{"compound": "Al solute at the Σ9 (221)[1-10] STGB in fcc Cu", "system": "on Cu sites, solute coverage 2.61 atoms/nm²", "method": "r²SCAN + Landauer transport", "remark": "this method missed its lab check on pure metals' clean boundaries; the solute hardly binds there; the solute's site lies off the boundary plane; may not be converged", "ΔγGB (specific resistance change from the clean GB) [fΩ m²]": 0.025, "area-specific resistance [fΩ m²]": 0.274, "mean reflection coefficient for electrons [%]": 23.8, "Landauer conductance per unit cross-sectional area [×10¹⁵ S/m²]": 0.8680}
{"compound": "grain-boundary W in bcc Mo (Σ5 (001) twist)", "system": "on Mo sites, solute coverage 1.01 atoms/nm²", "method": "r²SCAN + Landauer transport", "remark": "this method missed its lab check on pure metals' clean boundaries; the solute hardly binds there; the solute's site lies off the boundary plane; may not be converged", "ΔγGB (specific resistance change from the clean GB) [fΩ m²]": 0.010, "area-specific resistance [fΩ m²]": 1.12, "mean reflection coefficient for electrons [%]": 58.1, "Landauer conductance per unit cross-sectional area [×10¹⁵ S/m²]": 0.5180}
{"compound": "O solute at an asymmetric (10 -9 -1 7)/(5 -11 6 7) boundary (θ = 22°) in HCP Ru", "system": "minimum-energy arrangement found, solute density 1.69 atoms nm⁻²", "method": "LAK + Landauer transport", "remark": "the same calculation in r2SCAN missed its lab check on pure metals' clean boundaries; the solute changed the boundary's structure", "ΔγGB (specific resistance change from the clean GB) [fΩ m²]": 0.066, "area-specific resistance [fΩ m²]": 0.730, "average probability that an electron coming from the (10 -9 -1 7) grain is reflected [%]": 53.2, "average probability that an electron coming from the (5 -11 6 7) grain is reflected [%]": 54.3, "Landauer conductance per unit cross-sectional area [×10¹⁵ S/m²]": 0.7361}
{"compound": "Cl at the Σ5 (001) twist grain boundary in fcc Rh", "system": "substituting for Rh, 1.38 solute atoms per nm²", "method": "r²SCAN + Landauer transport", "remark": "this method missed its lab check on pure metals' clean boundaries; may not be converged", "ΔγGB (specific resistance change from the clean GB) [fΩ m²]": 0.051, "area-specific resistance [fΩ m²]": 0.449, "mean reflection coefficient for electrons [%]": 51.7, "Landauer conductance per unit cross-sectional area [×10¹⁵ S/m²]": 1.150}
{"compound": "interstitially F-doped Σ9 (221)[1-10] STGB in NiAl (structure type CsCl)", "system": "4.06 at/nm² of solute", "method": "LAK + Landauer transport", "remark": "the same calculation in r2SCAN missed its lab check on pure metals' clean boundaries; a lower structure may exist; may not be converged", "ΔγGB (specific resistance change from the clean GB) [fΩ m²]": 0.57, "area-specific resistance [fΩ m²]": 1.75, "mean reflection coefficient for electrons [%]": 64.9, "Landauer conductance per unit cross-sectional area [×10¹⁵ S/m²]": 0.3711}
{"compound": "S substituting for Ru at the Σ9 (221)[1-10] symmetric tilt grain boundary in CsCl-type RuAl", "system": "3.75 solute atoms per nm²", "method": "r²SCAN + Landauer transport", "remark": "this method missed its lab check on pure metals' clean boundaries; the solute changed the boundary's structure; may not be converged", "ΔγGB (specific resistance change from the clean GB) [fΩ m²]": 0.878, "area-specific resistance [fΩ m²]": 1.73, "mean reflection coefficient for electrons [%]": 70.4, "Landauer conductance per unit cross-sectional area [×10¹⁵ S/m²]": 0.4074}
{"compound": "aluminum-containing Σ = 3 (112)[1-10] symmetrical tilt boundary in face-centred cubic Ir", "system": "on Ir sites, solute coverage 5.52 atoms/nm²", "method": "LAK + Landauer transport", "remark": "the same calculation in r2SCAN missed its lab check on pure metals' clean boundaries; may not be converged", "ΔγGB (specific resistance change from the clean GB) [fΩ m²]": 0.206, "area-specific resistance [fΩ m²]": 0.809, "mean reflection coefficient for electrons [%]": 61.4, "Landauer conductance per unit cross-sectional area [×10¹⁵ S/m²]": 0.7591}